Computed values

Q: What does r²SCAN give for cleavage on the (0001) plane of AlN (space group P6₃mc, hexagonal) (wurtzite phase, 1.90 Å gap between atomic planes at the cut, one surface ending in Al, the other in N) (remark: on a k-mesh that may miss the band edges)?
A: The calculated E_g with the two halves rigidly pulled apart by 1.4 Å is 0.43 eV, the calculated E_g with the two halves rigidly pulled apart by 1.9 Å is 0.00 eV, the calculated E_g with the two halves rigidly pulled apart by 2.6 Å is 0.00 eV and the calculated E_g with the two halves rigidly pulled apart by 3.6 Å is 0.00 eV.

Task: estimate the r²SCAN result for cleavage through a sheet of Ge on Si sites in the (111) plane of Si (space group Fd3̄m, cubic) (Ge coverage of the plane 7.8 atoms nm⁻² or 1 per primitive 1×1 cell, no net cell charge, cleavage through a 2.36 Å interlayer gap) (remark: on a k-mesh that may miss the band edges).
Answer: calculated E_g with the two halves rigidly pulled apart by 2.2 Å 0.26 eV